DFT results

hybrid DFT (HSE06) run on CoAlRuCu in I4/mmm finished: ΔH_f = -0.28 eV per atom
PET-MAD-S 1.6 (machine-learned potential) run on LiBa2AgP2 in P-6m2 finished: minimum optical phonon frequency ω_min at the Γ point (imaginary modes negative) = 68.52 cm-1